Calculated properties

According to DFT-r2SCAN, NaRuO3 in R-3 has a distance to the next valence band of its spin of 0.04 eV.
At the r²SCAN+U level, orthorhombic Ba<sub>2</sub>F<sub>6</sub>Fe in Cmce, no. 64 shows a distance to the next valence band of its spin of 0.00 eV and a distance to the valence top of the other spin of 1.05 eV.
According to r²SCAN+U, monoclinic K<sub>3</sub>O<sub>6</sub>Ra<sub>2</sub>U in C2/m, no. 12 has a distance to the next valence band of its spin of 1.32 eV and a distance to the valence top of the other spin of 1.33 eV.
At the r²SCAN+rVV10 level, orthorhombic AgBaCeSe<sub>3</sub> in Cmcm, no. 63 shows a distance to the next valence band of its spin of 0.00 eV and a distance to the valence top of the other spin of 1.07 eV.